crystal	space group	case	method	remark	result
3C-SiC	F-43m	vanadium (V, which isn't a vacancy) on Si's site, 3C polytype, charge -1, spin 1, about Td symmetry, nucleus: Si with 4 C at 1.85 to 1.90 Å, 3.09 Å from the atom with the most spin, mean of 12 alike	PBEsol on HSE06 geometries	not a gapped ground state in this method	spin density integrated over the atom's Voronoi cell 0.012 electrons
ordered Hf<sub>0.5</sub>Zr<sub>0.5</sub>O<sub>2</sub>	Pc	F<sub>O</sub>-Y<sub>Zr</sub> complex, polar orthorhombic phase, Hf and Zr in alternate (001) planes, charge -1, spin 1/2, on the O site with 1 Hf and 2 Zr at a mean 2.11 Å, about C1 symmetry, nucleus: Zr with 7 O at 2.07 to 2.22 Å, 3.33 Å from the atom with the most spin	DD-PBE0 on HSE06 geometries	this charge is never the stable one	spin density integrated over the atom's Voronoi cell 0.096 electrons
diamond-cubic germanium	-	Sb<sub>Ge</sub>-V<sub>Ge</sub> complex, at the measured lattice, charge 0, spin 1/2, about Cs symmetry, nucleus: Ge with 4 Ge at 2.45 to 2.47 Å, 4.09 Å from the atom with the most spin	r²SCAN on HSE06 geometries	-	spin density integrated over the atom's Voronoi cell 0.038 electrons
rutile tin dioxide	P4<sub>2</sub>/mnm	Os<sub>Sn</sub>, charge +1, spin 3/2, about D2h symmetry, nucleus: Os with 6 O at 1.96 to 1.98 Å, part of the defect and with the most spin	DD-PBE0 on HSE06 geometries	-	spin density integrated over the atom's Voronoi cell 2.116 electrons
monoclinic hafnia	-	Ca<sub>Hf</sub>-Nb<sub>Hf</sub> complex, charge 0, spin 1/2, about C1 symmetry, nucleus: Nb with 7 O at 1.86 to 2.32 Å, part of the defect, 3.73 Å from the atom with the most spin	PBEsol on HSE06 geometries	this charge is never the stable one	spin density integrated over the atom's Voronoi cell -0.002 electrons
diamond cubic Si	Fd-3m	As on Si's site next to Se on Si's site, charge 0, spin 1/2, about C3v symmetry, nucleus: Se with 3 Si at 2.41 Å, part of the defect, 2.41 Å from the atom with the most spin	DD-PBE0 on HSE06 geometries	probably depends on the cell's size	spin density integrated over the atom's Voronoi cell 0.026 electrons
α-quartz silica	P3<sub>2</sub>21	Hf<sub>Si</sub>-N<sub>O</sub> complex, charge +1, spin 1, about C1 symmetry, nucleus: Hf with 5 O at 1.88 to 2.86 Å and 1 N at 2.33 Å, part of the defect, 2.33 Å from the atom with the most spin	DD-PBE0 on HSE06 geometries	-	spin density integrated over the atom's Voronoi cell -0.021 electrons
α-aluminum oxide	R-3c	La<sub>Al</sub>-Zr<sub>Al</sub> complex, charge 0, spin 1/2, about C3 symmetry, nucleus: La with 9 O at 2.15 to 2.95 Å, part of the defect, 3.04 Å from the atom with the most spin	PBEsol on HSE06 geometries	-	spin density integrated over the atom's Voronoi cell 0.133 electrons
hexagonal lanthana	-	Hf<sub>La</sub>-Zr<sub>La</sub> complex, charge +1, spin 1/2, about Cs symmetry, nucleus: La with 7 O at 2.38 to 2.89 Å, 3.49 Å from the atom with the most spin, mean of 2 alike	DD-PBE0 on HSE06 geometries	this charge is never the stable one	spin density integrated over the atom's Voronoi cell 0.099 electrons
baddeleyite (zirconium dioxide)	-	Ta<sub>Zr</sub>-H<sub>i</sub> complex, charge +1, spin 1/2, about C1 symmetry, nucleus: Zr with 7 O at 2.05 to 2.28 Å, 3.43 Å from the atom with the most spin	HSE06	this charge is never the stable one	spin density integrated over the atom's Voronoi cell 0.006 electrons; s-orbital spin population in the atom's PAW sphere 0.001 electrons; integrated d spin density inside the atomic PAW sphere 0.005 electrons
β-silicon nitride	-	C<sub>N</sub>-Mg<sub>Si</sub> complex, charge 0, spin 1/2, on the N site with 3 Si at a mean 1.73 Å, about C1 symmetry, nucleus: C with 1 N at 1.53 Å, 2 Si at 1.91 Å and 1 Mg at 2.27 Å, part of the defect and with the most spin	r²SCAN on HSE06 geometries	-	spin density integrated over the atom's Voronoi cell 0.668 electrons
zinc blende Si<sub>0.5</sub>Ge<sub>0.5</sub>	-	Mn<sub>Si</sub>, an ordered alloy, charge -1, spin 2, about Cs symmetry, nucleus: Si with 4 Ge at 2.37 to 2.41 Å, 3.95 Å from the atom with the most spin, mean of 3 alike	r²SCAN on HSE06 geometries	may be spin-contaminated	spin density integrated over the atom's Voronoi cell 0.015 electrons
3C-gallium phosphide	-	N<sub>P</sub>-Si<sub>Ga</sub> complex, charge 0, spin 1/2, about Cs symmetry, nucleus: Ga with 4 P at 2.36 to 2.38 Å, 7.37 Å from the atom with the most spin, mean of 2 alike	r²SCAN on HSE06 geometries	probably depends on the cell's size	spin density integrated over the atom's Voronoi cell 0.016 electrons
hafnium silicate	I4<sub>1</sub>/amd	B<sub>Si</sub>-F<sub>O</sub> complex, charge -1, spin 1/2, about Cs symmetry, nucleus: Hf with 7 O at 2.09 to 2.32 Å and 1 F at 2.18 Å, 3.39 Å from the atom with the most spin	DD-PBE0 on HSE06 geometries	this charge is never the stable one	spin density integrated over the atom's Voronoi cell 0.021 electrons
zinc blende gallium arsenide	F-43m	Ga<sub>As</sub>-Si<sub>As</sub> complex, charge 0, spin 1/2, about C1 symmetry, nucleus: Ga with 1 Ga at 2.39 Å and 3 As at 2.43 to 2.49 Å, 2.39 Å from the atom with the most spin	PBEsol on HSE06 geometries	sensitive to the k-mesh	spin density integrated over the atom's Voronoi cell 0.003 electrons
sinoite (disilicon dinitride oxide)	-	C<sub>N</sub>-C<sub>N</sub> complex, charge -1, spin 1/2, about C1 symmetry, nucleus: Si with 1 O at 1.63 Å, 2 N at 1.73 to 1.74 Å and 1 C at 1.78 Å, 1.78 Å from the atom with the most spin	HSE06	-	spin density integrated over the atom's Voronoi cell 0.020 electrons; s-orbital spin population in the atom's PAW sphere -0.003 electrons; site-projected net spin of p character (PAW sphere) -0.003 electrons; integrated d spin density inside the atomic PAW sphere 0.009 electrons
cubic Y2O3	Ia-3	N on O's site next to N on O's site, charge +3, spin 1/2, about C1 symmetry, nucleus: Y with 5 O at 2.13 to 2.29 Å and 1 N at 2.58 Å, 2.58 Å from the atom with the most spin	r²SCAN on HSE06 geometries	-	spin density integrated over the atom's Voronoi cell 0.015 electrons
zinc-blende InP	F-43m	C on P's site next to C on P's site, charge +1, spin 1/2, about Cs symmetry, nucleus: C with 1 C at 1.26 Å and 3 In at 2.34 to 2.57 Å, part of the defect, 5.12 Å from the atom with the most spin	r²SCAN on HSE06 geometries	this charge is never the stable one	spin density integrated over the atom's Voronoi cell -0.001 electrons
rutile TiO2	P42/mnm	Co on Ti's site, charge -1, spin 2, about D2h symmetry, nucleus: Co with 6 O at 1.97 to 2.01 Å, part of the defect and with the most spin	r²SCAN on HSE06 geometries	the ground state is unsure	spin density integrated over the atom's Voronoi cell 3.053 electrons
ZrSiO4	I41/amd	Al on Si's site, charge 0, spin 1/2, about Cs symmetry, nucleus: Zr with 8 O at 2.07 to 2.30 Å, 2.22 Å from the atom with the most spin	r²SCAN on HSE06 geometries	a lower, rearranged state exists	spin density integrated over the atom's Voronoi cell -0.012 electrons